DFT results

Formula, Space group, Method, Result, measured
Ho2LuNi2, P4/mbm, r²SCAN, density 9.89 g/cm^3; energy relative to competing phases 46 meV/atom; DOS at EF 0.65 per eV per atom, -
U2N2Te, "P-3m1, No. 164", r²SCAN, density 10.76 g/cm^3; energy relative to competing phases 62 meV/atom; cohesive energy 6.16 eV/atom; DOS at EF 0.72 per eV per atom, "U2N2Te ((Na0.25Bi0.75)2O2Cl type, I4/mmm): density 10.64 g/cm³ (X-ray density)"
CuCr2O7 (cupric dichromate), "P-1, No. 2", r²SCAN+U, density 3.01 g/cm^3; energy relative to competing phases 11 meV/atom, -
Tb2HfN2S2, "Cmce, No. 64", r²SCAN, density 7.95 g/cm^3; energy relative to competing phases 37 meV/atom, -
CaCu2S2, P-3m1, r²SCAN, density 4.50 g/cm^3; energy relative to competing phases 17 meV/atom; cohesive energy 4.26 eV/atom, -
Mo4As, P4/nmm, r²SCAN, density 9.66 g/cm^3; energy relative to competing phases 121 meV/atom; cohesive energy 5.10 eV/atom; DOS at EF 0.65 per eV per atom, -
LiCuMgCl4, Imma, r²SCAN+rVV10, density 2.92 g/cm^3; energy relative to competing phases 15 meV/atom; cohesive energy 3.56 eV/atom, -
Ba2IrPt2, "Cmce, No. 64", r²SCAN, density 11.35 g/cm^3; energy relative to competing phases 91 meV/atom; cohesive energy 5.15 eV/atom; DOS at EF 0.55 per eV per atom, -